Calculated properties

| Compound | Symmetry | Functional | Result |
|---|---|---|---|
| Br14 Pb4 Sr4 Te1 | No. 44 | HSE06 with spin-orbit coupling | HSE06+SOC band gap 2.27 eV; VB-edge spin splitting Δ_v from HSE06 165 meV; Rashba parameter at the valence band maximum (HSE06) 0.99 eV Å; fraction of the valence-band-edge spin texture along a single axis (HSE06) 100 %; overall proportion of VBM spin polarization along one axis from HSE06 100 %; conduction-band-edge spin splitting calculated with HSE06 72 meV |
| Ge4 O24 Ti3 Zr5 | No. 5 | r²SCAN, static, by perturbation theory | powder average of the second-order non-linear coefficient d at zero frequency 3.60 pm/V; maximum co-polarised NLO coefficient d in the static limit 5.44 pm/V |
| ErMg2 Laves phase | - | PBEsol, quasi-harmonic to first order | average linear thermal expansion coefficient at 300 K (PBEsol) 16.5 ×10⁻⁶ K⁻¹; mean linear CTE (300–1000 K, PBEsol) 17.3 ×10⁻⁶ K⁻¹; mode-averaged Grüneisen parameter at 300 K calculated with the PBEsol functional 1.36; isochoric thermal pressure coefficient at 300 K calculated with the PBEsol functional 2.21 MPa/K |
| RbAgTa2O6 | R3m | r²SCAN | electronic part of the relative permittivity (ε_el) 5.33; frequency of the lowest-lying optical mode 58 1/cm; highest Γ-point phonon frequency including LO–TO splitting 921 1/cm; ν(Ag) for oscillation in unison with its own images 61 1/cm |
| Hg1 In1 Ni3 S2 | No. 166 | r²SCAN | theoretical density 8.08 g/cc; E_compound − E_competing phases 8 meV/atom; E_coh per atom 3.64 eV/atom; electronic density of states at the Fermi level N(E_F) 0.41 per eV per atom |
| Co1 Cs1 O6 Ti2 | No. 71 | r²SCAN+rVV10 | theoretical density 4.57 g/cc; E_compound − E_competing phases 60 meV/atom; E_coh per atom 5.92 eV/atom |
| Hg1 Se2 Zn1 | No. 122 | r²SCAN+rVV10 | theoretical density 6.92 g/cc; E_compound − E_competing phases 17 meV/atom; E_coh per atom 2.48 eV/atom |
| Ba1 Hg5 Mg4 | No. 166 | r²SCAN+rVV10 | α_sol (flat surface) 23 %; plasmonic quality factor −ε_1/ε_2 at 633 nm 0.94; reflectivity at 633 nm 79 %; luminous transmittance in daylight (10 nm film) 19 %; reflectance difference between polarizations at 633 nm 8 points |